DFT results

According to PBEsol, Cu2As2O7 (C2/m) has a mean distance between the copper site and the 6 closest atoms of 2.185 Å.
At the PBEsol level, MgCuW2O8 (P2) shows a mean distance between the copper site and the 6 closest atoms of 2.065 Å.